surface reaction COOH* → CO₂* + H* over η2-CuAl(001) (Al/Cu termination, b < c < a setting) | optB88-vdW//rev-vdW-DF2 (remark: the same calculation in rev-vdW-DF2 missed its lab check) | activation barrier from the adsorbed reactant 0.99 eV
reaction TaHCp2* → TaH(Cp)* + (Cp)* on N-terminated ε-TaN(10-11) | rev-vdW-DF2 (remark: this method missed its lab check; an adsorbate's ring lies on the surface, and has nearly left its metal) | activation barrier from the adsorbed reactant 0.54 eV
the reaction H2* → 2 H* on Rh(111) precovered with 4.0 CHC per nm², 1.01 nm² cell | RPBE//rev-vdW-DF2 (remark: the surface itself rearranges; an adsorbed state may be short-lived; the top lies below the separated reactants or products) | activation barrier from the adsorbed reactant -0.01 eV
formation of Ir* and F* from IrF* on the Ir(111) surface with B preadsorbed at an areal density of 23.3 nm⁻², lateral cell area: 1.03 nm² | optB88-vdW//rev-vdW-DF2 (remark: the same calculation in rev-vdW-DF2 missed its lab check on clean surfaces' barriers; the surface itself rearranges; the search may have missed a lower arrangement of the layer) | activation barrier from the adsorbed reactant 1.15 eV | reverse activation barrier from the separately adsorbed products 2.26 eV | energy of the transition state less that on the clean surface, both relative to the gas -1.35 eV
HCOOH(ads) → COOH(ads) + H(ads) on Ru(0001) at a PF₃ precoverage of 2.9 nm⁻², lateral cell area: 1.02 nm² | RPBE//rev-vdW-DF2 | activation barrier from the adsorbed reactant 0.72 eV | reverse activation barrier from the separately adsorbed products 1.12 eV | energy of the transition state less that on the clean surface, both relative to the gas 0.15 eV
RhF₃* dissociation to RhF₂* and F* on the Al/Rh-terminated RhAl(110) surface at a preadsorbed Cl coverage of 3.0 nm⁻², lateral cell area: 1.01 nm² | rev-vdW-DF2 (remark: this method missed its lab check on clean surfaces' barriers; the saddle has no imaginary mode on a rigid slab; the saddle is mainly another motion than the bond's breaking; further bonds break past the saddle) | activation barrier from the adsorbed reactant 0.40 eV | reverse activation barrier from the separately adsorbed products 0.73 eV
H atom transfer from adsorbed AlH₂(CH₂CHCH₂) to the Al-terminated NiAl(100) surface, leaving AlH(CH₂CHCH₂)* | RPBE//rev-vdW-DF2 | activation barrier from the adsorbed reactant 0.49 eV | energy of the transition state relative to the gas-phase reactant -1.82 eV
CH₃CH₂OH(ads) → CH₂CH₂OH(ads) + H(ads) on Mo(110) at a (CH₃)₃CN precoverage of 2.9 nm⁻², lateral cell area: 1.75 nm² | r²SCAN+rVV10//rev-vdW-DF2 (remark: the same calculation in rev-vdW-DF2 missed its lab check on clean surfaces' barriers) | activation barrier from the adsorbed reactant 1.00 eV | reverse activation barrier from the separately adsorbed products 1.50 eV | energy of the transition state relative to the gas-phase reactant 0.25 eV
elementary step cyclo[C(CHC)CHCHCHCH]* → cyclo[C(CC)CHCHCHCH]* + H* on the Al/Ru-terminated RuAl(110) surface | rev-vdW-DF2 (remark: this method missed its lab check) | activation barrier from the adsorbed reactant 0.75 eV
surface dissociation TiO(CH₃CH(CH₃)O)* → TiO* + CH₃CH(CH₃)O* on TiN(100) with N/Ti termination | RPBE//rev-vdW-DF2 | activation barrier from the adsorbed reactant 1.83 eV
dissociation of adsorbed CH₂NCH into adsorbed CH₂ and HCN on the Al-terminated Ni₂Al₃(10-11) surface | rev-vdW-DF2 (remark: this method missed its lab check) | activation barrier from the adsorbed reactant 1.01 eV
HN(CH₃)₂(ads) → N(CH₃)₂(ads) + H(ads) on Ti₅Si₃(0001) with mixed Si/Ti termination | RPBE//rev-vdW-DF2 (remark: the program warned about an electronic state) | activation barrier from the adsorbed reactant 0.84 eV | energy of the transition state relative to the gas-phase reactant 0.16 eV
splitting of surface-bound SiCl₃OH into adsorbed SiCl₂OH and one chlorine adatom on the silicon-terminated (110) face of Mo₃Si precovered with 11.8 oxygen atoms per square nanometer, lateral cell area: 1.35 nm² | RPBE//rev-vdW-DF2 (remark: the surface itself rearranges; it may split as it lands; the layer has a lower arrangement that the search missed; the reactant is unbound in this method, so this means little) | activation barrier from the adsorbed reactant 1.33 eV
the reaction SiH3N(CH3)2* → N(CH3)2* + SiH3* on Ni-terminated δ-Ni2Si(100) (axes b < a < c) precovered with 2.9 CH2CHCH2 per nm², 1.05 nm² cell | optB88-vdW//rev-vdW-DF2 (remark: the same calculation in rev-vdW-DF2 missed its lab check on clean surfaces' barriers; the layer rearranges into a higher form than its reference, and a lower one may exist; it may split as it lands; the barrier may be too high, as the path starts above the reactants' lowest state) | activation barrier from the adsorbed reactant 1.03 eV
SiHCH₃(ads) → CH₃(ads) + SiH(ads) on NiSi(010) (Ni–Si termination, axis order b < a < c) | RPBE//rev-vdW-DF2 | activation barrier from the adsorbed reactant 1.06 eV
splitting of surface-bound NbBr₅ into adsorbed NbBr₄ and one bromine adatom on the silicon-terminated (10-12) face of NbSi₂ precovered with 5.2 iodine atoms per square nanometer, lateral cell area: 1.53 nm² | rev-vdW-DF2 (remark: this method missed its lab check on clean surfaces' barriers; an adsorbed state may be short-lived; the saddle has no imaginary mode on a rigid slab; the surface itself rearranges; the layer rearranges into a higher form than its reference, and a lower one may exist) | activation barrier from the adsorbed reactant 1.12 eV
the reaction SiHCl3* → SiCl3* + H* on Si-terminated CoSi2(111) precovered with 0.7 iPr-dad per nm², 1.49 nm² cell, iPr-dad: 1,4-diisopropyl-1,4-diazabutadiene | r²SCAN+rVV10//rev-vdW-DF2 (remark: the same calculation in rev-vdW-DF2 missed its lab check on clean surfaces' barriers; DFT didn't follow the whole path) | activation barrier from the adsorbed reactant 0.33 eV | energy of the transition state relative to the gas-phase reactant -0.18 eV
the reaction cyclo[CH2CH2CH2CH2CH2CH2CH2CH2]* → cyclo[CH2CH2CH2CH2CH2CH2CH2CH]* + H* on Al/Cu-terminated θ-CuAl2(101) | optB88-vdW//rev-vdW-DF2 (remark: the same calculation in rev-vdW-DF2 missed its lab check) | activation barrier from the adsorbed reactant 1.61 eV | energy of the transition state relative to the gas-phase reactant 0.98 eV
Si₃H₈* scission to SiH₃SiHSiH₃* + H* on Si-terminated RhSi (011) (MnP structure type, axis convention b < a < c) precovered by 10.1 F nm⁻², lateral cell area: 1.58 nm² | r²SCAN+rVV10//rev-vdW-DF2 (remark: the same calculation in rev-vdW-DF2 missed its lab check on clean surfaces' barriers; the surface itself rearranges; the layer rearranges into a lower form than its reference; the layer has a lower arrangement that the search missed; counts from the reactant's rearranged layer; the top may be too high, as its layer is in a higher form than the reactant's; may include a further rebuilding of the surface; DFT didn't follow the whole path) | activation barrier from the adsorbed reactant 0.15 eV
ligand dissociation step CpHf(N(CH₃)₂) → Hf(N(CH₃)₂) + Cp on HfN(100) (Hf/N-terminated, all species adsorbed) | RPBE//rev-vdW-DF2 (remark: close to its periodic image, so may depend on the cell's size) | activation barrier from the adsorbed reactant 2.14 eV
Al(CH3)2(Cp)(ads) → Al(CH₃)₂(ads) + Cp(ads) on CoAl(110) with Al/Co termination | optB88-vdW//rev-vdW-DF2 (remark: the same calculation in rev-vdW-DF2 missed its lab check; an adsorbate's ring lies on the surface, and has nearly left its metal; a lower path, on which other bonds change too, may exist; further bonds break past the saddle) | activation barrier from the adsorbed reactant 0.18 eV
SiF₄(ads) → SiF₃(ads) + F(ads) on C54-TiSi₂(131) (Si/Ti termination, a < b < c) | optB88-vdW//rev-vdW-DF2 (remark: the same calculation in rev-vdW-DF2 missed its lab check; DFT didn't follow the whole path) | activation barrier from the adsorbed reactant 0.20 eV | energy of the transition state relative to the gas-phase reactant -0.39 eV
the reaction CCHCHCHC* → CHCHCHC* + C* on Pt(111) | r²SCAN+rVV10//rev-vdW-DF2 (remark: the same calculation in rev-vdW-DF2 missed its lab check; the barrier may be too low, as DFT didn't follow the whole path) | activation barrier from the adsorbed reactant 1.47 eV